Computed values

| Compound | Symmetry | Theory | Calculated onset above band gap [eV] | Onset of direct absorption at 10 per μm [eV] | Direct absorption at 589 nm [per μm] | Efficiency of an ideal solar cell 0.5 μm thick by direct absorption [%] |
|---|---|---|---|---|---|---|
| Br₇Sb₃Se | P3m1 | r2SCAN+rVV10 shifted to the HSE06 gap | 0.31 | 2.81 | 0.00 | 8.8 |
| KCrSnSe4 | Pm | r2SCAN+rVV10 shifted to the HSE06 gap | 0.50 | 2.37 | 4.9 | 18.6 |
| I3Cl | Cmc21 | r2SCAN+rVV10 shifted to the HSE06 gap | 0.58 | 2.65 | 0.015 | 9.3 |
| Rb2AgBi | Cmcm | r2SCAN+rVV10 shifted to the HSE06 gap | 0.48 | 2.18 | 5.7 | 18.6 |